Calculated properties

Calculations on the Cᵢ defect in monoclinic zirconia (space group P2₁/c, No. 14) (charge -1, spin 1/2, about C1 symmetry, nucleus: Zr with 7 O at 2.05 to 2.34 Å and 1 C at 2.47 Å, 2.47 Å from the atom with the most spin) with DD-PBE0 on HSE06 geometries (remark: this charge is never the stable one; the isotropic part is numerically unsure by about 3 MHz; the isotropic part lacks core polarization) yield an isotropic ⁹¹Zr hyperfine coupling a of 8.40 MHz.